amorphous SiO2 with a surface OH density of 4.1 nm⁻², band of the Si-O stretch of OH bonded to Si (mixed with the Si-O stretch of O bonded to Ru and Si; the highest in wavenumber of 3 such; one mode per cell) at the reacting site after the step O-H* + O-Ru(C5H5)* → (O)2Ru* + CpH (earlier: RuCp2 binds at O-H and loses Cp as CpH), cell area 1.5 nm²; PBEsol (remark: one small patch, and a learned potential made the glass; the product may have lower forms); mean length of the stretching bonds 1.610 Å